First-principles data

According to OFR2, a (0001) slab of Sc<sub>6</sub>Sn<sub>2</sub>O (P-3m1, trigonal) (20.4 Å thin film) (remark: doubtful: it includes the strain energy of another functional's geometry) has a surface energy of 1.29 J/m².

At the PET-OMat-S (machine-learned potential) level, LaYSc<sub>2</sub>Zn<sub>2</sub>In<sub>2</sub> (P-4m2, tetragonal) shows a bulk modulus of 57 GPa.